First-principles data

At the PBEsol ΔSCF on r2SCAN+rVV10 geometries level, a C atom (in C2H6NZr; bonded to 3 H and N; one of 2 alike) of the adsorbed product of the step O-H* + (O)2Zr(NMe2)2* → (O)3Zr(NMe2)* + HNMe2 (earlier: Zr(NMe2)4 binds at O-H and loses NMe2 as HNMe2, then the grafted group loses NMe2 as HNMe2 to another O-H) on non-crystalline SiO2 carrying 4.1 OH per nm² of surface (0.69 nm⁻² coverage) (remark: not checked against measurements; one small patch, and a learned potential made the glass; the surface is metastable, as it has a lower form; the product may have lower forms) shows a carbon 1s core-level binding-energy shift relative to gas-phase TDMAZ C bonded to 3 H and N, averaged over 8 atoms of 0.56 eV. At the RPBE ΔSCF on r2SCAN+rVV10 geometries level, a C atom (in a molecule with no bond to the surface; bonded to H and 2 C; one of 6 alike) of intact adsorbed benzene on bare Cu(111) slab (1.14 nm⁻² coverage) (remark: not checked against measurements; a charge-transfer final state, so the main line may lie higher) shows a core-level C 1s binding-energy shift (relative to C bonded to H and 2 C in gaseous C6H6, after adding the adsorbate-free surface's work function) of -1.22 eV. At the CCSD(T) with a fixed core hole on r2SCAN+rVV10 geometries level, a C atom (bonded to H and 3 F) of gaseous trifluoromethane (CHF3) (single molecule in vacuum) shows a ΔEB(C 1s) relative to C bound to 4 H in CH4(g) of 8.36 eV. At the r2SCAN ΔSCF on r2SCAN+rVV10 geometries level, a C atom (bonded to H, O and 2 C) of intact adsorbed AlMe2(OiPr) on bare (10-10) face of GaN (1.01 nm⁻² coverage) (remark: not checked against measurements; at best metastable, as a reacted form is lower) shows a shift in carbon 1s binding energy from that of carbon bonded to H, O and 2 C in an isolated AlMe2(OiPr) molecule of -0.54 eV, an initial-state part of the C 1s shift (relative to C bonded to H, O and 2 C in gaseous AlMe2(OiPr)) of 0.71 eV and a screening contribution to the C 1s CLS vs. C bonded to H, O and 2 C in gas-phase Me2AlOiPr of -1.25 eV. According to HSE06 ΔSCF on r2SCAN+rVV10 geometries, a C atom (in C5H7O2; bonded to H and 2 C) of reacted acetylacetone (enol) (split into C5H7O2 (on Y) and H (on O)) on fluorinated bixbyite Y2O3(111), with 3.1 bridging F per nm² (coverage 0.52 per nm²) (remark: not checked against measurements; other products may be lower) has a C 1s XPS chemical shift vs. C bonded to H and 2 C in the free acetylacetone (Hacac) molecule of -1.03 eV. According to r2SCAN ΔSCF on r2SCAN+rVV10 geometries, a C atom (in C10H14InO4; bonded to 3 H and C; one of 4 alike) of the adsorbed product of the step O-H* + In(acac)3 → O-In(acac)2* + Hacac on hydroxylated wz-ZnO(0001) (5.6 μ-OH nm⁻²) (0.92 nm⁻² coverage) (remark: not checked against measurements; the slab has an unscreened polarization field; the product may have lower forms) has a core-level C 1s binding-energy shift (relative to C bonded to 3 H and C in gaseous In(acac)3) of -1.39 eV, an initial-state part of the C 1s shift (relative to C bonded to 3 H and C in gaseous In(acac)3) of -0.55 eV and a final-state (screening) part of the C 1s shift (relative to C bonded to 3 H and C in gaseous In(acac)3) of -0.84 eV. According to PBEsol ΔSCF on r2SCAN+rVV10 geometries, a C atom (in C3H9Si; bonded to 3 H and Si; one of 3 alike) of the adsorbed product of the step SiMe3(NMe2) → SiMe3* + NMe2* on Mo(110) surface with a 1/2 ML (2×1) oxygen overlayer in threefold sites (0.89 nm⁻² coverage) (remark: not checked against measurements; the product may have lower forms; the hole is probably overscreened in this small cell) has a core-level C 1s binding-energy shift (relative to C bonded to 3 H and Si in gaseous SiMe3(NMe2), after adding the adsorbate-free surface's work function) of -0.22 eV. At the r2SCAN ΔSCF on r2SCAN+rVV10 geometries level, a C atom (in C3H9Si; bonded to 3 H and Si; one of 3 alike) of reacted SiMe3F (split into C3H9Si (on O) and F (on Hf)) on OH-terminated m-HfO2(-111) (terminal OH: 2.3 nm⁻², bridging OH: 2.3 nm⁻²) (0.76 nm⁻² coverage) (remark: not checked against measurements; other products may be lower) shows a core-level C 1s binding-energy shift (relative to C bonded to 3 H and Si in gaseous SiMe3F) of -0.33 eV, an initial-state part of the C 1s shift (relative to C bonded to 3 H and Si in gaseous SiMe3F) of 0.69 eV and a final-state (screening) part of the C 1s shift (relative to C bonded to 3 H and Si in gaseous SiMe3F) of -1.02 eV. According to PBEsol ΔSCF on r2SCAN+rVV10 geometries, a C atom (bonded to H, 2 C and Mg; one of 5 alike) of adsorbed MgCp2 (with a ligand detached from its metal) on bare Pnma-NiSi(010) (shortest cell edge along b) (0.89 nm⁻² coverage) (remark: not checked against measurements; the thin slab distorts; the surface is metastable, as it has a lower form; partly dissociated, with a bond stretched by over 18%; at best metastable, as a reacted form is lower; a charge-transfer final state, so the main line may lie higher) has a core-level C 1s binding-energy shift (relative to C bonded to H, 2 C and Mg in gaseous MgCp2, after adding the adsorbate-free surface's work function) of -0.93 eV. According to PBEsol ΔSCF on r2SCAN+rVV10 geometries, a C atom (bonded to 2 H, C and P) of intact adsorbed BuPO3H2 on (001)-oriented anatase TiO2 after surface hydroxylation (4.7 × 10¹⁴ terminal OH groups/cm²) (0.78 nm⁻² coverage) (remark: not checked against measurements; the real surface's full reconstruction is left out) has a core-level C 1s binding-energy shift (relative to C bonded to 2 H, C and P in gaseous BuPO3H2) of -0.24 eV. According to RPBE ΔSCF on r2SCAN+rVV10 geometries, a C atom (bonded to 3 H and N) of intact adsorbed MeNH2 on Ru(0001) with 1 ML of H in fcc sites (0.99 nm⁻² coverage) (remark: not checked against measurements) has a core-level C 1s binding-energy shift (relative to C bonded to 3 H and N in gaseous MeNH2, after adding the adsorbate-free surface's work function) of -0.80 eV. At the r2SCAN ΔSCF on HSE06 geometries level, a C atom (bonded to 1 H at 1.09 Å and 3 Si at 1.84 to 1.95 Å; bonded to the added H; 0.8 Å into the 4H-SiC from the interface at the C face (000-1) of 4H-SiC) at interstitial H (charge -1; 0.2 Å into the amorphous SiO2 from the interface at the C face (000-1) of 4H-SiC) in a stack of nitrided SiO2 on the 4H-SiC{0001} faces (remark: atoms' shifts narrowly missed their lab check; one small model of the interface; atoms move off their sites) shows a C 1s XPS peak shift toward higher binding energy relative to the mean line inside defect-free 4H-SiC of -0.17 eV.